DFT results

crystal & symmetry & system & functional & result \\
\hline
Al2Ga4P3Sb2As & Cm & - & LDA & electron effective mass 0.15 electron masses \\
ordered Ga0.5Al0.5As & P3m1 & - & PBEsol & volume 22.8 Å³ per atom \\
MoTiSe4 & P-6m2 & Ti-site Nb (NbTi), 11.1% Nb doping & r2SCAN+D3(BJ) & lattice constant a 3.384 Å; lattice constant c 12.83 Å; mean distance from the doped site to its 6 nearest neighbours 2.564 Å; change in volume per atom 0.023 % \\
CaZnBiF & P4/nmm & - & HSE06@PBE & computed band gap 0.61 eV \\